Crystal  Symmetry  System  Method  Remark  Result
K2Zn(H2P2O7)2·2H2O  P-1  antisite Zn on the K sublattice  r2SCAN with HSE06 band edges  -  (+/0) donor level above the valence band 4.24 eV; (+/0) donor level below the conduction band 2.89 eV; (0/−) acceptor level above the valence band 4.79 eV; (0/−) acceptor level below the conduction band 2.34 eV
BiGa2S4  P4/nnc  Br at the S position  HSE06  -  (+/−) transition level above the valence band 2.31 eV; (+/−) transition level below the conduction band 0.98 eV
α-quartz silicon(IV) oxide  P3_221  complex of a F interstitial and Al at the Si position  HSE06  Al_Si–F_i(0) can rearrange into a lower defect; Al_Si–F_i can rearrange into a lower defect  (+/0) donor level above the valence band 0.11 eV; (+/0) donor level below the conduction band 7.68 eV; (0/−) acceptor level above the valence band 2.40 eV; (0/−) acceptor level below the conduction band 5.38 eV
Ba2CaC6O6N6  R-3  O vacancy  r2SCAN with HSE06 band edges  further charges may be stable  (2+/+) double donor level above the valence band 0.87 eV; (2+/+) double donor level below the conduction band 5.16 eV; (+/0) donor level above the valence band 2.27 eV; (+/0) donor level below the conduction band 3.76 eV; (0/−) acceptor level above the valence band 5.30 eV; (0/−) acceptor level below the conduction band 0.73 eV
AgZn3InS5  P1  In on Zn's site, site 1a at 0.0 0.19 0.59  HSE06  -  (+/0) donor level above the valence band 2.37 eV; (+/0) donor level below the conduction band 0.03 eV
Sr2GeO4  Fddd  As on Ge's site  r2SCAN with HSE06 band edges  -  (+/−) transition level above the valence band 4.18 eV; (+/−) transition level below the conduction band 1.06 eV
Sr6YRh(BO3)6  R-3  Li at the Sr position  r2SCAN with HSE06 band edges  further charges may be stable  (0/−) acceptor level above the valence band 1.42 eV; (0/−) acceptor level below the conduction band 2.98 eV
Sr4SeS3  C2/m  S vacancy, site 2d at 0 0.5 0.5  r2SCAN+rVV10 with HSE06 band edges  further charges may be stable  (2+/+) double donor level above the valence band 1.53 eV; (2+/+) double donor level below the conduction band 1.75 eV; (+/0) donor level above the valence band 2.77 eV; (+/0) donor level below the conduction band 0.50 eV
RuMo2Se4  P-1  Cl at the Se position, site 2i at 0.28 0.79 0.78  DD-RSH-CAM  -  (+/0) donor level above the valence band 0.87 eV; (+/0) donor level below the conduction band 0.03 eV
tantalum(V) oxide  Cm  S at the O position, site 2a at 0.59 0 0.37  HSE06  further charges may be stable  (4+/0) transition level above the valence band 2.22 eV; (4+/0) transition level below the conduction band 2.41 eV
CuTiPSe5  P-1  H interstitial  r2SCAN+rVV10 with HSE06 band edges  -  (+/0) donor level above the valence band 0.72 eV; (+/0) donor level below the conduction band 0.21 eV; (0/−) acceptor level above the valence band 0.83 eV; (0/−) acceptor level below the conduction band 0.10 eV
wurtzite AlN  P63mc  W on Al's site  HSE06  further charges may be stable  (0/−) acceptor level above the valence band 4.63 eV; (0/−) acceptor level below the conduction band 0.97 eV; (−/3−) transition level above the valence band 5.53 eV; (−/3−) transition level below the conduction band 0.07 eV